An In atom (bonded to 4 O and 2 H; to 5 O without the defect; 1.81 Å from the defect) at an O vacancy holding two H (charge 0; as two H on metals; the missing O was bonded to 3 In and 1 Zn; nearest metals In at 1.8 Å, Zn at 2.0 Å, In at 2.2 Å, In at 2.6 Å and Ga at 3.5 Å) in amorphous InGaZnO4 was studied in HSE06 on r²SCAN geometries (remark: such values missed their lab check, which had only other elements; a learned potential made the glass; includes a lasting rearrangement of the glass), where its ¹¹⁵In NQCC (C_Q) equals 245 MHz.